Formula	System	Functional	Remark	Quadrupole coupling C_Q of ¹¹⁵In [MHz]
low-density non-crystalline InGaZnO<sub>4</sub> (mass density 4.75 g/cm³)	In atom (bonded to 5 O at 2.09 to 2.12 Å), pristine structure from quench run 8	r²SCAN with semicore states	such values missed their lab check, which had only other elements; a learned potential made the glass	266